First-principles data

ωB97X-D3(BJ) predicts that gaseous YH(OiPr)2⁻ (doublet, anion of: hydridodiisopropoxoyttrium) has a distance from central Y to ligand H of 2.068 angstrom, a distance from central Y to ligand O of 2.051 angstrom, a θ(H–Y–O) of 107 ° and an angle between two Y–O bonds of 110 °.